Simulation summary

monoclinic HfO₂ (P2₁/c), complex formed by a strontium-on-hafnium substitution and an indium-on-hafnium substitution by PBE0 (remark: the host may rearrange around In_Hf–Sr_Hf(+2); the host may rearrange around Sr_Hf(+2)) -> E_bind for (In(Hf)-Sr(Hf))•• formed from In(Hf)× + Sr(Hf)•• (energy released on pairing) 0.29 eV